Simulation summary

aqueous-phase scission of the zirconium–oxygen bond in ZrF3-OZr(OH)3 (a molecular model for ZrO2) by HCl, 3 extra explicit H2O, [preassociated etchant] = 1 M, via initial coordination of the entering group to the metal; ωB97M-V/SMD//B3LYP-D4 (remark: this method missed its lab check; includes the metal's uptake of water; the metal may hold too few waters; forms with a further bridge, which can be much lower, were left out); electronic energy of the reactant complex relative to the isolated reactants -186.8 kJ mol⁻¹; E_el(TS1, Zr-Cl formation) − E_el(separated reactants) -158.3 kJ mol⁻¹; INT electronic energy vs. separated reactants (non-water ligand added to metal, target bond unbroken) -202.9 kJ mol⁻¹; electronic energy change from the isolated reactants to transition state 2 (Zr-O bond dissociation) -142.1 kJ mol⁻¹; relative electronic energy of the product complex (separated reactants set to zero) -159.0 kJ mol⁻¹
NH3-assisted hydrolysis of the Si–Si bond in the silicon cluster model SiH(SiH3)2-SiH3 in aqueous solution, associative attack at 1 molar etchant, with 3 more water molecules included explicitly; ωB97M-V/SMD//B3LYP-D4 (remark: this method missed its lab check); electronic energy of the reactant complex relative to the isolated reactants -24.8 kJ mol⁻¹; E_el(TS1, Si-O formation) − E_el(separated reactants) 20.4 kJ mol⁻¹; first-intermediate (adduct) electronic energy relative to the free reactants 11.1 kJ mol⁻¹; electronic energy of transition state 2, where the silicon–silicon bond breaks, relative to infinitely separated reactants 39.4 kJ mol⁻¹; ΔE_elec of INT2 (bond broken, new group on the center) vs. separated reactants 26.1 kJ mol⁻¹; electronic energy of the third transition state (hydrogen transfer) with respect to the separated reactants 35.2 kJ mol⁻¹
aqueous-phase Si–H scission of SiH3-H by the HF2⁻ ion, associative attack at 1 molar etchant, with 3 more water molecules included explicitly; ωB97M-V/SMD//B3LYP-D4 (remark: this method missed its lab check); electronic energy of the reactant complex relative to the isolated reactants -10.1 kJ mol⁻¹; relative electronic energy of TS1 (Si–F formation and 2 H transfers, separated reactants taken as zero) 27.3 kJ mol⁻¹; electronic energy of the intermediate adduct with respect to the isolated reactants 12.8 kJ mol⁻¹; TS2 electronic energy referenced to the free reactants (Si-H bond-breaking and H-transfer step) 28.1 kJ mol⁻¹; relative electronic energy of the product complex (separated reactants set to zero) -94.6 kJ mol⁻¹
aqueous oxidation of the Si-Si bond of SiH(OH)-SiH2 in the ring SiH(OH)(SiH2)4 (a cluster model of amorphous silicon) by H2O2, 3 more waters included explicitly, 1 mol dm⁻³ etchant, oxidation proceeds stepwise; ωB97M-V/SMD//B3LYP-D4 (remark: this method missed its lab check); electronic energy of the reactant complex relative to the isolated reactants -39.6 kJ mol⁻¹; relative electronic energy of TS1 (Si–O formation and 3 H transfers, separated reactants taken as zero) 26.6 kJ mol⁻¹; electronic energy of the intermediate adduct with respect to the isolated reactants 10.5 kJ mol⁻¹; electronic energy of the second transition state relative to the separated reactants (Si-O forms, Si-Si breaks, O-O breaks and H transfer) 32.2 kJ/mol; relative electronic energy of the product complex (separated reactants set to zero) -573.6 kJ mol⁻¹
Sn-O hydrolysis step in acidic wet etching of SnO2 (modeled by the Sn(OH)2F-OSn(OH)3 cluster) with aqueous H3O⁺, reactants plus 3 explicit H2O, etchant conc. 1 M, hydrolysis route; ωB97M-V/SMD//B3LYP-D4 (remark: this method missed its lab check; includes the metal's uptake of water; the metal may hold too few waters; forms with a further bridge, which can be much lower, were left out); electronic energy of the reactant complex relative to the isolated reactants -182.0 kJ mol⁻¹; relative electronic energy of the Sn–O cleavage transition state (separated reactants as zero) -136.7 kJ mol⁻¹; relative electronic energy of the product complex (separated reactants set to zero) -162.4 kJ mol⁻¹
Ga-N hydrolysis step in acidic wet etching of GaN (modeled by the GaCl2(H2O)-NH2 cluster) with aqueous H3O⁺, reactants plus 3 explicit H2O, etchant conc. 1 M, hydrolysis route; ωB97M-V/SMD//B3LYP-D4 (remark: this method missed its lab check; includes the metal's uptake of water; the metal may hold too few waters); electronic energy of the reactant complex relative to the isolated reactants -52.3 kJ mol⁻¹; electronic energy of the transition state relative to the separated reactants (Ga-N breaks and H transfer) -2.0 kJ/mol; relative electronic energy of the product complex (separated reactants set to zero) -70.4 kJ mol⁻¹
cleavage of the Sc–O bond by aqueous OH⁻ in the Sc(OH)F(H2O)-OSc(OH)2(H2O) cluster model of Sc2O3, reactants plus 3 explicit H2O, etchant conc. 1 M, hydrolysis route; ωB97M-V/SMD//B3LYP-D4 (remark: this method missed its lab check; includes the metal's uptake of water; the metal may hold too few waters; forms with a further bridge, which can be much lower, were left out); electronic energy of the reactant complex relative to the isolated reactants -193.1 kJ mol⁻¹; relative electronic energy of the Sc–O cleavage transition state (separated reactants as zero) -151.5 kJ mol⁻¹; relative electronic energy of the product complex (separated reactants set to zero) -152.2 kJ mol⁻¹
oxidation of the Si–Ge bond in the SiGe cluster model SiH2(OH)-Ge(SiH3)3 by H2O2 in aqueous solution, 3 more waters included explicitly, 1 mol dm⁻³ etchant, oxidation proceeds stepwise; ωB97M-V/SMD//B3LYP-D4 (remark: this method missed its lab check); electronic energy of the reactant complex relative to the isolated reactants -39.5 kJ mol⁻¹; ΔE_elec of TS1 (Si–O formation, H transfer) vs. separated reactants 7.7 kJ mol⁻¹; first-intermediate (adduct) electronic energy relative to the free reactants 6.9 kJ mol⁻¹; electronic energy of the second transition state (2 hydrogen transfers) with respect to the isolated reactants 10.1 kJ mol⁻¹; ΔE_elec of INT2 (adduct) vs. separated reactants -24.2 kJ mol⁻¹; electronic energy of the third transition state relative to the separated reactants (Ge-O forms, Si-Ge breaks, O-O breaks and 2 H transfers) 36.3 kJ/mol
aqueous cleavage of the Si-B bond of Si(OH)3-BH3⁻ (a cluster model of boron-doped silicon) by OH⁻, 3 additional explicit water molecules, 1 M etchant, dissociative pathway; ωB97M-V/SMD//B3LYP-D4 (remark: this method missed its lab check; continuum solvation is poor at so high a charge); electronic energy of the reactant complex relative to the isolated reactants -49.8 kJ mol⁻¹; electronic energy of the first transition state relative to the separated reactants (Si-B breaks and 2 H transfers) 72.2 kJ/mol; electronic energy of the intermediate relative to the separated reactants (with the bond broken and nothing in its place) -36.2 kJ/mol; second-transition-state electronic energy ΔE measured from the isolated reactants (Si–O bond making) -7.1 kJ mol⁻¹; relative electronic energy of the product complex (separated reactants set to zero) -176.5 kJ mol⁻¹
reaction of aqueous OH⁻ with the arsenic-doped oxide model cluster Si(OH)3-OAs(OH)2 that breaks the Si–O bond, associative attack at 1 molar etchant, with 3 more water molecules included explicitly; ωB97M-V/SMD//B3LYP-D4 (remark: this method missed its lab check); electronic energy of the reactant complex relative to the isolated reactants -97.6 kJ mol⁻¹; ΔE_elec of TS1 (Si–O formation, H transfer) vs. separated reactants -56.8 kJ mol⁻¹; electronic energy of the intermediate adduct with respect to the isolated reactants -81.2 kJ mol⁻¹; electronic energy change from the isolated reactants to transition state 2 (Si-O bond dissociation) -66.6 kJ mol⁻¹; relative electronic energy of the product complex (separated reactants set to zero) -96.8 kJ mol⁻¹
cleavage of the Si-O bond in the hydrogen silsesquioxane model cluster SiH3-OSiH3 by aqueous HF, associative attack at 1 molar etchant, with 3 more water molecules included explicitly; ωB97M-V/SMD//B3LYP-D4 (remark: this method missed its lab check); electronic energy of the reactant complex relative to the isolated reactants -12.8 kJ mol⁻¹; relative electronic energy of TS1 (Si–F formation and 2 H transfers, separated reactants taken as zero) -1.6 kJ mol⁻¹; first-intermediate (adduct) electronic energy relative to the free reactants -6.0 kJ mol⁻¹; electronic energy of the second transition state (2 hydrogen transfers) with respect to the isolated reactants -4.1 kJ mol⁻¹; ΔE_elec of INT2 (adduct) vs. separated reactants -26.3 kJ mol⁻¹; relative electronic energy of the product complex (separated reactants set to zero) -30.0 kJ mol⁻¹
Ge-H oxidation of Ge(GeH3)2(OH)-H (Ge cluster model) by H2O2(aq), 3 extra explicit waters, c(etchant) = 1 mol/L, oxidation in one step; ωB97M-V/SMD//B3LYP-D4 (remark: this method missed its lab check); electronic energy of the reactant complex relative to the isolated reactants -37.1 kJ mol⁻¹; relative electronic energy of the product complex (separated reactants set to zero) -427.5 kJ mol⁻¹
aqueous cleavage of the Ge-Si bond of GeH-Si at a corner of a ten-atom cage cut from silicon and capped with H, as on a (111) face, with Si elsewhere (a cluster model of SiGe) by HF2⁻, 1 M etchant, +3 explicit H2O, direct reaction, no adduct formed; ωB97M-V/SMD//B3LYP-D4 (remark: this method missed its lab check); electronic energy of the reactant complex relative to the isolated reactants -26.5 kJ mol⁻¹; electronic energy of the transition state relative to the separated reactants (Ge-F forms, Ge-Si breaks and H transfer) 124.4 kJ/mol; relative electronic energy of the product complex (separated reactants set to zero) -17.1 kJ mol⁻¹
Si-Ge oxidation reaction of Si(SiH3)2(OH)-GeH3 (a molecular model of SiGe) with aqueous peroxyacetic acid, 3 more waters included explicitly, 1 mol dm⁻³ etchant, oxidation proceeds stepwise; ωB97M-V/SMD//B3LYP-D4 (remark: this method missed its lab check); electronic energy of the reactant complex relative to the isolated reactants -42.5 kJ mol⁻¹; relative electronic energy of TS1 (Si–O formation and 2 H transfers, separated reactants taken as zero) 19.0 kJ mol⁻¹; electronic energy of the intermediate adduct with respect to the isolated reactants 12.5 kJ mol⁻¹; electronic energy of the second transition state relative to the separated reactants (Ge-O forms, Si-Ge breaks and O-O breaks) 24.9 kJ/mol; relative electronic energy of the product complex (separated reactants set to zero) -493.3 kJ mol⁻¹
the aqueous cleavage of the Si-H bond of Si(GeH3)2(OH)-H (a cluster model of SiGe) by OH⁻, 3 further explicit waters, etchant at 1 mol/L, associative path; ωB97M-V/SMD//B3LYP-D4 (remark: this method missed its lab check); electronic energy of the reactant complex relative to the isolated reactants -79.5 kJ mol⁻¹; relative electronic energy of TS1 (Si–O formation and 2 H transfers, separated reactants taken as zero) -29.7 kJ mol⁻¹; first-intermediate (adduct) electronic energy relative to the free reactants -69.6 kJ mol⁻¹; electronic energy change from the isolated reactants to transition state 2 (Si-H bond dissociation) -20.0 kJ mol⁻¹; ΔE_elec of INT2 (bond broken, new group on the center) vs. separated reactants -35.6 kJ mol⁻¹; electronic energy of the third transition state (hydrogen transfer) with respect to the separated reactants -32.8 kJ mol⁻¹
aqueous cleavage of the Ga-O bond of Ga(OH)2(H2O)-OIn(OH)2(H2O) (a cluster model of an oxide of In, Ga, Zn or Sn, such as IGZO or ITO) by oxalic acid, extra explicit waters: 3, etchant: 1 M, path: new group binds to the metal first; ωB97M-V/SMD//B3LYP-D4 (remark: this method missed its lab check; includes the metal's uptake of water; the metal may hold too few waters; forms with a further bridge, which can be much lower, were left out); electronic energy of the reactant complex relative to the isolated reactants -76.1 kJ mol⁻¹; E_el(TS1, Ga-O formation) − E_el(separated reactants) -50.7 kJ mol⁻¹; electronic energy change from the separated reactants to the first intermediate (metal bearing a new group other than water, bond still intact) -133.8 kJ mol⁻¹; electronic energy of the second transition state (2 hydrogen transfers) with respect to the isolated reactants -88.1 kJ mol⁻¹; electronic energy, with respect to the isolated reactants, of the second intermediate with the bond unbroken and a new group other than H2O bound to the metal centre -98.0 kJ mol⁻¹; third-step (Ga–O bond scission) transition-state electronic energy relative to the reactants at infinite separation -87.1 kJ mol⁻¹
Si–Si bond cleavage in the silicon cluster model Si(OH)3-SiH3 by HF and H3O⁺ in aqueous solution, 1 M pre-complexed etchant, +3 explicit H2O, associative route; ωB97M-V/SMD//B3LYP-D4 (remark: this method missed its lab check); electronic energy of the reactant complex relative to the isolated reactants -39.6 kJ mol⁻¹; ΔE_elec of TS1 (Si–F formation, H transfer) vs. separated reactants -14.1 kJ mol⁻¹; electronic energy of the intermediate adduct with respect to the isolated reactants -24.0 kJ mol⁻¹; electronic energy of the second transition state relative to the separated reactants (Si-Si breaks and 2 H transfers) 21.6 kJ/mol; relative electronic energy of the product complex (separated reactants set to zero) -176.4 kJ mol⁻¹
aqueous cleavage of the Si-O bond of Si(OH)3-OH by H2O2 (keeping its O-O bond), associative attack at 1 molar etchant, with 3 more water molecules included explicitly; ωB97M-V/SMD//B3LYP-D4 (remark: this method missed its lab check); electronic energy of the reactant complex relative to the isolated reactants -45.4 kJ mol⁻¹; ΔE_elec of TS1 (Si–O formation, H transfer) vs. separated reactants 11.3 kJ mol⁻¹; first-intermediate (adduct) electronic energy relative to the free reactants 11.5 kJ mol⁻¹; relative electronic energy of TS2 (H transfer, separated reactants as zero) 10.7 kJ mol⁻¹; ΔE_elec of INT2 (adduct) vs. separated reactants -4.2 kJ mol⁻¹; electronic energy of adduct INT3 minus the sum of the electronic energies of the isolated reactants -3.9 kJ mol⁻¹
Si–N bond cleavage in SiF3-N(SiH3)2 (a silicon nitride cluster model) by HF2⁻ with NH4⁺ in aqueous solution, 1 M pre-complexed etchant, +3 explicit H2O, associative route; ωB97M-V/SMD//B3LYP-D4 (remark: this method missed its lab check); electronic energy of the reactant complex relative to the isolated reactants -29.3 kJ mol⁻¹; E_el(TS1, Si-F formation) − E_el(separated reactants) -32.9 kJ mol⁻¹; first-intermediate (adduct) electronic energy relative to the free reactants -87.1 kJ mol⁻¹; electronic energy of the second transition state relative to the separated reactants (Si-F forms and H transfer) -63.0 kJ/mol; ΔE_elec of INT2 (adduct) vs. separated reactants -91.5 kJ mol⁻¹; electronic energy of TS3 (2 H transfers) relative to the separated reactants -81.3 kJ mol⁻¹
Si-H bond breaking by aqueous HF2⁻ etchant on silicon (Si(SiH3)(OH)2-H cluster model), associative attack at 1 molar etchant, with 3 more water molecules included explicitly; ωB97M-V/SMD//B3LYP-D4 (remark: this method missed its lab check); electronic energy of the reactant complex relative to the isolated reactants -50.7 kJ mol⁻¹; E_el(TS1, Si-F formation) − E_el(separated reactants) -13.1 kJ mol⁻¹; electronic energy of the intermediate adduct with respect to the isolated reactants -42.6 kJ mol⁻¹; TS2 electronic energy referenced to the free reactants (Si-H bond-breaking and H-transfer step) -8.2 kJ mol⁻¹; relative electronic energy of the product complex (separated reactants set to zero) -126.6 kJ mol⁻¹
aqueous cleavage of the Si-N bond of SiH-NH at a corner of the cage Si4(NH)6, whose other corners bear H (a cluster model of silicon nitride) by water, pure water, 3 explicit water molecules added, via the associative pathway; ωB97M-V/SMD//B3LYP-D4 (remark: this method missed its lab check); electronic energy of the reactant complex relative to the isolated reactants -38.5 kJ mol⁻¹; ΔE_elec of TS1 (Si–O formation, H transfer) vs. separated reactants 30.2 kJ mol⁻¹; electronic energy of the intermediate adduct with respect to the isolated reactants -21.1 kJ mol⁻¹; electronic energy change from the isolated reactants to transition state 2 (Si-N bond dissociation) -20.9 kJ mol⁻¹; relative electronic energy of the product complex (separated reactants set to zero) -139.0 kJ mol⁻¹
the aqueous cleavage of the Si-N bond of Si(OSiH3)(NH2)2-NHSiH3 (a cluster model of silicon oxynitride) by OH⁻, 3 further explicit waters, etchant at 1 mol/L, associative path; ωB97M-V/SMD//B3LYP-D4 (remark: this method missed its lab check); electronic energy of the reactant complex relative to the isolated reactants -41.9 kJ mol⁻¹; E_el(TS1, Si-O formation) − E_el(separated reactants) -12.6 kJ mol⁻¹; first-intermediate (adduct) electronic energy relative to the free reactants -72.8 kJ mol⁻¹; relative electronic energy of TS2 (H transfer, separated reactants as zero) -30.6 kJ mol⁻¹; ΔE_elec of INT2 (adduct) vs. separated reactants -36.0 kJ mol⁻¹; third-step (Si–N bond scission) transition-state electronic energy relative to the reactants at infinite separation -26.8 kJ mol⁻¹
the aqueous cleavage of the Si-O bond of SiF3-OB(OH)3⁻ (a cluster model of borosilicate glass) by HF, 3 further explicit waters, etchant at 1 mol/L, associative path; ωB97M-V/SMD//B3LYP-D4 (remark: this method missed its lab check); electronic energy of the reactant complex relative to the isolated reactants -46.4 kJ mol⁻¹; E_el(TS1, Si-F formation) − E_el(separated reactants) -45.3 kJ mol⁻¹; first-intermediate (adduct) electronic energy relative to the free reactants -86.7 kJ mol⁻¹; relative electronic energy of TS2 (H transfer, separated reactants as zero) -58.9 kJ mol⁻¹; ΔE_elec of INT2 (adduct) vs. separated reactants -72.0 kJ mol⁻¹; electronic energy at the third saddle point (forming Si···O bond) with the separated reactants taken as zero -62.0 kJ mol⁻¹
Si(OH)3-NHSiH3 + HCl reaction in water (Si–N bond breaking, silicon nitride cluster model), 1 M pre-complexed etchant, +3 explicit H2O, associative route; ωB97M-V/SMD//B3LYP-D4 (remark: this method missed its lab check); electronic energy of the reactant complex relative to the isolated reactants -58.0 kJ mol⁻¹; E_el(TS1, Si-Cl formation) − E_el(separated reactants) -32.0 kJ mol⁻¹; electronic energy of the intermediate adduct with respect to the isolated reactants -42.3 kJ mol⁻¹; electronic energy change from the isolated reactants to transition state 2 (Si-N bond dissociation) -17.0 kJ mol⁻¹; relative electronic energy of the product complex (separated reactants set to zero) -39.8 kJ mol⁻¹
the aqueous cleavage of the Si-Si bond of Si(SiH3)(OH)2-SiH3 (a cluster model of silicon) by F⁻ with NH4⁺, 3 further explicit waters, etchant at 1 mol/L, its parts already together, associative path; ωB97M-V/SMD//B3LYP-D4 (remark: this method missed its lab check); electronic energy of the reactant complex relative to the isolated reactants -53.2 kJ mol⁻¹; E_el(TS1, Si-F formation) − E_el(separated reactants) -29.3 kJ mol⁻¹; first-intermediate (adduct) electronic energy relative to the free reactants -40.8 kJ mol⁻¹; electronic energy of transition state 2, where the silicon–silicon bond breaks, relative to infinitely separated reactants -22.8 kJ mol⁻¹; ΔE_elec of INT2 (bond broken, new group on the center) vs. separated reactants -30.5 kJ mol⁻¹; electronic energy of the third transition state (hydrogen transfer) with respect to the separated reactants -20.3 kJ mol⁻¹
aqueous oxidation of the Si-Si bond of Si(GeH3)(SiH3)(OH)-SiH3 (a cluster model of SiGe) by peracetic acid, 3 more waters included explicitly, 1 mol dm⁻³ etchant, oxidation proceeds stepwise; ωB97M-V/SMD//B3LYP-D4 (remark: this method missed its lab check); electronic energy of the reactant complex relative to the isolated reactants -35.5 kJ mol⁻¹; relative electronic energy of TS1 (Si–O formation and 2 H transfers, separated reactants taken as zero) 19.3 kJ mol⁻¹; first-intermediate (adduct) electronic energy relative to the free reactants 12.3 kJ mol⁻¹; relative electronic energy of TS2 (H transfer, separated reactants as zero) 22.6 kJ mol⁻¹; ΔE_elec of INT2 (adduct) vs. separated reactants 17.0 kJ mol⁻¹; electronic energy of the third transition state relative to the separated reactants (Si-O forms, Si-Si breaks, O-O breaks and 3 H transfers) 42.7 kJ/mol
aqueous cleavage of the Ge-F bond of [GeF5-F]²⁻ by water, 3 further explicit waters, in pure water, dissociative path; ωB97M-V/SMD//B3LYP-D4 (remark: this method missed its lab check; continuum solvation is poor at so high a charge); electronic energy of the reactant complex relative to the isolated reactants -45.1 kJ mol⁻¹; electronic energy of the first transition state relative to the separated reactants (Ge-F breaks) 52.3 kJ/mol; electronic energy of the intermediate relative to the separated reactants (with the bond broken and nothing in its place) 49.2 kJ/mol; second-transition-state electronic energy ΔE measured from the isolated reactants (Ge–O bond making) 50.9 kJ mol⁻¹; relative electronic energy of the product complex (separated reactants set to zero) -13.0 kJ mol⁻¹
Ge-Si oxidation reaction of Ge(SiH3)2F-SiH3 (a molecular model of SiGe) with aqueous peroxyacetic acid, 3 more waters included explicitly, 1 mol dm⁻³ etchant, oxidation proceeds stepwise; ωB97M-V/SMD//B3LYP-D4 (remark: this method missed its lab check); electronic energy of the reactant complex relative to the isolated reactants -46.0 kJ mol⁻¹; ΔE_elec of TS1 (Si–O formation, H transfer) vs. separated reactants 12.0 kJ mol⁻¹; electronic energy of the intermediate relative to the separated reactants (with the bond whole) 9.9 kJ/mol; electronic energy of the second transition state relative to the separated reactants (Ge-O forms, Ge-Si breaks, O-O breaks and H transfer) 25.5 kJ/mol; relative electronic energy of the product complex (separated reactants set to zero) -495.0 kJ mol⁻¹
breaking of the Sc-O bond in a cluster model of Sc2O3, Sc(OH)2(H2O)-OSc(OH)2(H2O), on reaction with F⁻ in the aqueous phase, extra explicit waters: 3, etchant: 1 M, path: new group binds to the metal first; ωB97M-V/SMD//B3LYP-D4 (remark: this method missed its lab check; includes the metal's uptake of water; the metal may hold too few waters; forms with a further bridge, which can be much lower, were left out); electronic energy of the reactant complex relative to the isolated reactants -138.2 kJ mol⁻¹; E_el(TS1, Sc-F formation) − E_el(separated reactants) -102.9 kJ mol⁻¹; INT electronic energy vs. separated reactants (non-water ligand added to metal, target bond unbroken) -181.3 kJ mol⁻¹; electronic energy change from the isolated reactants to transition state 2 (Sc-O bond dissociation) -141.1 kJ mol⁻¹; relative electronic energy of the product complex (separated reactants set to zero) -140.8 kJ mol⁻¹
the aqueous oxidation of the Ge-Sn bond of GeH3-SnH3 (a cluster model of GeSn) by HO2⁻, 3 further explicit waters, etchant at 1 mol/L, one-step oxidation; ωB97M-V/SMD//B3LYP-D4 (remark: this method missed its lab check); electronic energy of the reactant complex relative to the isolated reactants -22.9 kJ mol⁻¹; electronic energy of the transition state relative to the separated reactants (Ge-O forms, Sn-O forms, Ge-Sn breaks, O-O breaks and H transfer) 55.6 kJ/mol; relative electronic energy of the product complex (separated reactants set to zero) -376.8 kJ mol⁻¹
the aqueous cleavage of the Y-O bond of Y(OH)2(H2O)-OY(OH)2(H2O) (a cluster model of Y2O3) by H2O2 (keeping its O-O bond), 3 further explicit waters, etchant at 1 mol/L, a path on which the metal first binds the new group; ωB97M-V/SMD//B3LYP-D4 (remark: this method missed its lab check; includes the metal's uptake of water; the metal may hold too few waters; forms with a further bridge, which can be much lower, were left out); electronic energy of the reactant complex relative to the isolated reactants -141.5 kJ mol⁻¹; E_el(TS1, Y-O formation) − E_el(separated reactants) -115.7 kJ mol⁻¹; electronic energy change from the separated reactants to the first intermediate (metal bearing a new group other than water, bond still intact) -126.5 kJ mol⁻¹; electronic energy of the second transition state (2 hydrogen transfers) with respect to the isolated reactants -95.1 kJ mol⁻¹; electronic energy, with respect to the isolated reactants, of the second intermediate with the bond unbroken and a new group other than H2O bound to the metal centre -154.5 kJ mol⁻¹; third-step (Y–O bond scission) transition-state electronic energy relative to the reactants at infinite separation -113.7 kJ mol⁻¹
cleavage of the Si–O bond by aqueous OH⁻ in the Si(OH)2F-OSiH3 cluster model of SiO2, associative attack at 1 molar etchant, with 2 more water molecules included explicitly; ωB97M-V/SMD//B3LYP-D4 (remark: this method missed its lab check); electronic energy of the reactant complex relative to the isolated reactants -99.5 kJ mol⁻¹; E_el(TS1, Si-O formation) − E_el(separated reactants) -52.1 kJ mol⁻¹; electronic energy of the intermediate adduct with respect to the isolated reactants -118.6 kJ mol⁻¹; electronic energy change from the isolated reactants to transition state 2 (Si-O bond dissociation) -77.2 kJ mol⁻¹; relative electronic energy of the product complex (separated reactants set to zero) -100.6 kJ mol⁻¹